First-principles data

* NbLi2SbO6 (space group R-3): optPBE-vdW me* 0.70 mₑ
* ordered Mg0.5Zn0.5Sr (space group Fm-3m), at the lattice parameters of MgLa2Zn: DFT-PBEsol electronic DOS in a window of about ±0.2 eV centered on the Fermi energy 0.615 states/eV per atom, Fermi-surface average of vF 4.624 10⁵ m/s, directionally averaged bare plasma frequency 3.885 eV, ⟨ρλ⟩ (orientational average) 17.92 10⁻¹⁶ Ω m²
* GaSrB2S5O (space group P1): DFT-HSE06 electronic DOS in a window of about ±0.4 eV centered on the Fermi energy 0.146 states/eV per atom
* Ni2MoTi3 (space group P4/mmm): DFT-r2SCAN electronic DOS in a window of about ±0.4 eV centered on the Fermi energy 1.023 states/eV per atom
* NiCrP (space group P-62m): DFT-HSE06 E_f -0.6 eV per atom
* InSbSSe2 (space group P3m1): r2SCAN+D3(BJ) theoretical bandgap energy 0.6 eV
* ordered Sn0.875Si0.125 (space group R3m): DFT-HSE06 cell volume per atom 33 Å^3/atom
* CsZnP (space group P63/mmc): DFT-PBEsol hole eff. mass (directional harmonic avg.) 0.187 mₑ, Hill shear modulus 26.11 GPa, polycrystalline Young's modulus (Hill) 63.87 GPa, C11 99.32 GPa, C12 28.84 GPa